DFT results

Calculations on AlGa$_{3}$BAs$_{5}$ [Imm2] with PBEsol (remark: without LO-TO splitting) yield an ω$_{max}$(Γ) of 564 1/cm.
Calculations on LaCu3Ge2 [P63/mmc] with MACE-MPA-0 (machine-learned potential) (remark: without LO-TO splitting) yield an ω$_{max}$(Γ) of 194 1/cm.
With MEAM (force field), we obtain for Pt$_{4}$Co [I4/m] (remark: without LO-TO splitting) an ω$_{max}$(Γ) of 180 1/cm.
Calculations on Pt$_{2}$Rh$_{4}$Sc$_{2}$B [I4/mmm] with SevenNet-0 (machine-learned potential) (remark: without LO-TO splitting) yield an ω$_{max}$(Γ) of 412 1/cm.
Calculations on HfScP$_{2}$ [R-3m] with PBEsol (remark: without LO-TO splitting) yield an ω$_{max}$(Γ) of 361 1/cm.
Calculations on ordered In$_{0.4}$Al$_{0.6}$P [C2] with r2SCAN (remark: without LO-TO splitting) yield an ω$_{max}$(Γ) of 439 1/cm.
Calculations on ordered Sn$_{0.4}$Ge$_{0.6}$Se$_{0.2}$Te$_{0.8}$ [R3m] with PBEsol (remark: without LO-TO splitting) yield an ω$_{max}$(Γ) of 167 1/cm.
With PET-OMat-S (machine-learned potential), we obtain for SrNi2Sb2 [P4/nmm] (remark: without LO-TO splitting) an ω$_{max}$(Γ) of 199 1/cm.
With PBEsol, we obtain for Al$_{4}$Pt$_{2}$Ru [R-3m] (remark: without LO-TO splitting) an ω$_{max}$(Γ) of 360 1/cm.
Calculations on Ca2Mg3Zn [P63/mmc] with MACE-MPA-0 (machine-learned potential) (remark: without LO-TO splitting) yield an ω$_{max}$(Γ) of 261 1/cm.
With PBEsol, we obtain for KICl2 [P63/mmc] (remark: without LO-TO splitting) an ω$_{max}$(Γ) of 289 1/cm.
With PBEsol, we obtain for ordered Hf$_{0.5}$Ti$_{0.5}$Ni [P2$_{1}$/m] (remark: without LO-TO splitting) an ω$_{max}$(Γ) of 256 1/cm.
With SevenNet-l3i5 (machine-learned potential), we obtain for SnAuPt$_{4}$ [P2$_{1}$/m] (remark: without LO-TO splitting) an ω$_{max}$(Γ) of 153 1/cm.
Calculations on ordered Hf$_{0.5}$Ti$_{0.5}$B$_{2}$ [I-4m2] with SevenNet-0+D3(BJ) (machine-learned potential) (remark: without LO-TO splitting) yield an ω$_{max}$(Γ) of 912 1/cm.
With MACE-MPA-0+D3(BJ) (machine-learned potential), we obtain for Lu$_{2}$Ge$_{2}$O$_{7}$ [C2/m] (remark: without LO-TO splitting) an ω$_{max}$(Γ) of 927 1/cm.
Calculations on Rh$_{3}$MnSc$_{2}$ [Cmmm] with PBEsol (remark: without LO-TO splitting) yield an ω$_{max}$(Γ) of 268 1/cm.
Calculations on RuPtNi2Al2 [P4mm] with PBEsol (remark: without LO-TO splitting) yield an ω$_{max}$(Γ) of 341 1/cm.
Calculations on Ni$_{3}$Pt$_{3}$Co [Imm2] with SevenNet-0 (machine-learned potential) (remark: without LO-TO splitting) yield an ω$_{max}$(Γ) of 233 1/cm.
With PET-OMat-S (machine-learned potential), we obtain for AgNi$_{2}$Zr$_{2}$ [P4/mbm] (remark: without LO-TO splitting) an ω$_{max}$(Γ) of 239 1/cm.
Calculations on Ni$_{4}$PtFeMn$_{4}$ [P4mm] with PET-OMat-S (machine-learned potential) (remark: doubtful: it relaxed to a cell whose proportions differ from the given one's by over 8%; without LO-TO splitting) yield an ω$_{max}$(Γ) of 261 1/cm.
With r2SCAN, we obtain for CrGe2 [Pnma] (remark: without LO-TO splitting) an ω$_{max}$(Γ) of 343 1/cm.
Calculations on Rh$_{2}$IrTi$_{3}$ [P4/mmm] with MACE-MPA-0 (machine-learned potential) (remark: without LO-TO splitting) yield an ω$_{max}$(Γ) of 246 1/cm.
Calculations on Al$_{2}$In$_{3}$N$_{3}$P$_{2}$ [Cm] with PET-MAD-S 1.6 (machine-learned potential) (remark: without LO-TO splitting) yield an ω$_{max}$(Γ) of 678 1/cm.
Calculations on HfZrCuSi4 [Cmcm] with MACE-MPA-0 (machine-learned potential) (remark: without LO-TO splitting) yield an ω$_{max}$(Γ) of 403 1/cm.
Calculations on SnTiZr [P4/nmm] with PBEsol (remark: without LO-TO splitting) yield an ω$_{max}$(Γ) of 282 1/cm.
Calculations on SnCdPb$_{3}$S$_{5}$ [R3m] with MACE-MPA-0 (machine-learned potential) (remark: without LO-TO splitting) yield an ω$_{max}$(Γ) of 249 1/cm.
Calculations on Nb$_{3}$N$_{2}$ [R-3c] with PBEsol (remark: without LO-TO splitting) yield an ω$_{max}$(Γ) of 605 1/cm.
Calculations on PbCs$_{2}$BrI$_{3}$ [Immm] with PBEsol (remark: without LO-TO splitting) yield an ω$_{max}$(Γ) of 107 1/cm.
With PBEsol, we obtain for Be2HgZnTe4 [P3m1] (remark: without LO-TO splitting) an ω$_{max}$(Γ) of 480 1/cm.
With PET-OMAD-S (machine-learned potential), we obtain for Ir$_{3}$HfSc$_{2}$ [P4/mmm] (remark: without LO-TO splitting) an ω$_{max}$(Γ) of 306 1/cm.
With SevenNet-l3i5 (machine-learned potential), we obtain for Pt$_{4}$Rh [I4/m] (remark: without LO-TO splitting) an ω$_{max}$(Γ) of 145 1/cm.
With PET-OMat-S (machine-learned potential), we obtain for SnIn$_{2}$ZnSr [I4mm] (remark: without LO-TO splitting) an ω$_{max}$(Γ) of 182 1/cm.